Calculated properties

Calculations on KAgC₂ (No. 123) with MACE-MPA-0 (machine-learned potential) yield a shear modulus (Hill average) of 19.42 GPa, a Young's modulus (Hill average) of 49.70 GPa, an elastic constant C11 of 45.33 GPa, an elastic constant C12 of 18.72 GPa, an elastic constant C13 of 8.43 GPa and an elastic constant C33 of 246.1 GPa.
With HISS, we obtain for IrCo₃Ni₂ (No. 156) a density of states within about 0.2 eV of the Fermi level of 0.264 states/eV per atom and a spin polarisation near the Fermi level of -14.84 %.
With r2SCAN, we obtain for a neutral W vacancy (site 2 of 2) in NbW4CrN6 (P-6m2) (48-atom cell) (remark: not the ground state) a density of states within about 0.4 eV of the Fermi level of 0.452 states/eV per atom, a spin polarisation near the Fermi level of 15.92 %, a net spin moment of the cell of 7.473 μB and a largest spin moment on one atom of 2.469 μB.
With PBEsol, we obtain for a Cs₃F₂Cl(101̄0) slab (No. 164) (film thickness 15.2 Å) an ionization energy of 5.40 eV.